Simulation summary

[LAK + Boltzmann transport with a constant relaxation time] PdSe (space group P42/m), r2SCAN structure (remark: the same calculation in r2SCAN missed its lab check on Hall coefficients for a constant mean free path; its Fermi surface is small, so slight doping could change this greatly; it has a gap, or nearly one, in some functional, so may be no metal): ordinary weak-field Hall coefficient at 295 K (negative if electron-like) (field along a) = -1820 ×10⁻¹⁰ m³/C, ordinary weak-field Hall coefficient at 295 K (negative if electron-like) (field along c) = -2000 ×10⁻¹⁰ m³/C, ordinary weak-field Hall coefficient at 295 K (negative if electron-like) (averaged over directions) = -1880 ×10⁻¹⁰ m³/C